PET-OMat-S (machine-learned potential) gives Y2Cu3Al (space group R-3m) a formation energy of -0.3 eV per atom. PET-OMat-S (machine-learned potential) predicts that Sc₂FeRuCo₄C₂ (space group I4/mmm) has a formation energy of -0.3 eV per atom. rVV10 predicts that Ni₂Te (space group Cmcm) has a formation energy of -0.1 eV per atom. HSE06 hybrid DFT predicts that MgHgSn2O6 (space group R3) has a formation energy of -1.6 eV per atom. PET-OMAD-S (machine-learned potential) predicts that ordered Y₃Sc₀.₅Ga₀.₅N₄ (space group P2/m) has a formation energy of -1.6 eV per atom. DFT (PBEsol) predicts that Mn₃Ga (space group Pm3̄m) has a formation energy of 0.0 eV per atom. DFT (PBEsol) predicts that PdIr2Si2 (space group P-3m1) has a formation energy of -0.6 eV per atom. DFT-LDA gives Pb₇SnS₆Se₂ (space group P2/m) (remark: doubtful: it includes the strain energy of another functional's geometry) a formation energy of -0.7 eV per atom. vdW-DF predicts that WVTe4 (space group Cmm2) (remark: doubtful: it includes the strain energy of another functional's geometry) has a formation energy of 0.0 eV per atom. DFT (PBEsol) gives Cu3AuZn (space group C2/c) a formation energy of -0.1 eV per atom. r2SCAN meta-GGA gives Cu₆S₃Se₂Te (space group R3m) a formation energy of -0.2 eV per atom. MACE-MPA-0 (machine-learned potential) predicts that IrNi₇ (space group Fm3̄m) has a formation energy of 0.0 eV per atom. MACE-MPA-0 (machine-learned potential) gives Ca₂Bi₂S₇ (space group Imma) a formation energy of -0.7 eV per atom. HSE06 hybrid DFT gives Mg₄Pt₂GaPb (space group P6̄m2) (remark: doubtful: it includes the strain energy of another functional's geometry) a formation energy of -0.6 eV per atom. DFT (PBEsol) gives Al6TeO12 (space group R-3) a formation energy of -2.6 eV per atom. HSE06 hybrid DFT predicts that Cs2CeI6 (space group Fm-3m) (remark: doubtful: it includes the strain energy of another functional's geometry) has a formation energy of -1.6 eV per atom. r²SCAN+D3(BJ) gives C2P4O4Se3 (space group C2/c) a formation energy of -0.6 eV per atom. rev-vdW-DF2 gives ordered Mo₀.₇₅W₀.₂₅S₃ (space group Cm) a formation energy of -0.4 eV per atom. r2SCAN meta-GGA predicts that MnFe (space group C2/m) (remark: doubtful: a missing or small moment may come from starting with too little spin, or none) has a formation energy of 0.5 eV per atom. MACE-MPA-0 (machine-learned potential) gives Sc₂Cu₉Ga (space group P4/mmm) a formation energy of -0.1 eV per atom. rev-vdW-DF2 gives V5S4Se6 (space group P3m1) a formation energy of -0.8 eV per atom. SCAN gives GaScAl2N4 (space group I-4m2) (remark: doubtful: it includes the strain energy of another functional's geometry) a formation energy of -1.2 eV per atom. PET-OMat-S (machine-learned potential) gives LaPdCuZn (space group R3m) a formation energy of -0.5 eV per atom. DFT-LDA predicts that ScNbRu (space group Pmmm) (remark: doubtful: it includes the strain energy of another functional's geometry) has a formation energy of -0.2 eV per atom. PET-MAD-S 1.6 (machine-learned potential) gives ordered Sr₂InAu₃Sn₁.₅Ge₂.₅ (space group Fmm2) a formation energy of -0.5 eV per atom. r²SCAN+SOC gives Mg₅ZrTa₃ (space group C2/c) (remark: doubtful: it includes the strain energy of another functional's geometry) a formation energy of 0.1 eV per atom. r2SCAN meta-GGA gives Rb₂ReCl₆ (space group Fm3̄m) a formation energy of -1.6 eV per atom. MS-B86bl predicts that Ta2Mn3Al (space group Cmmm) (remark: doubtful: it includes the strain energy of another functional's geometry) has a formation energy of -0.2 eV per atom. DFT (PBEsol) gives BaPb₄Te₅ (space group Immm) a formation energy of -0.6 eV per atom. SCAN+rVV10 predicts that In4BP2As3 (space group R3m) (remark: doubtful: it includes the strain energy of another functional's geometry) has a formation energy of -0.1 eV per atom. r2SCAN meta-GGA gives In2Ga2SbTe3 (space group Imm2) (remark: doubtful: it includes the strain energy of another functional's geometry) a formation energy of -0.2 eV per atom. DFT (PBEsol) gives V₆Ga₂C (space group P4/mmm) a formation energy of -0.3 eV per atom.